First-principles data

4H-CSi in P6$_{3}$mc, magnesium–aluminum complex (Mg$_{\mathrm{Si}}$–Al$_{\mathrm{Si}}$), 4H polytype, charge -1, spin 1, on the hexagonal site of Si and the quasi-cubic site of Si, about Cs symmetry, nucleus: C with 3 Si at 1.86 to 1.87 Å and 1 Mg at 2.15 Å, 3.55 Å from the atom with the most spin by DD-PBE0 on HSE06 geometries => isotropic ¹³C hyperfine coupling constant 18.2 MHz, ¹³C anisotropic hyperfine parameter b (A∥ = a + 2b) 22.3 MHz, atomic spin population (Voronoi partitioning) 0.468 electrons
C in Fd-3m, Os on C's site, charge -1, spin 1/2, about C3v symmetry, nucleus: C with 3 C at 1.50 Å and 1 Os at 1.82 Å, 1.82 Å from the atom with the most spin by DD-PBE0 on HSE06 geometries => isotropic ¹³C hyperfine coupling constant 72.9 MHz, ¹³C anisotropic hyperfine parameter b (A∥ = a + 2b) 21.4 MHz, atomic spin population (Voronoi partitioning) 0.176 electrons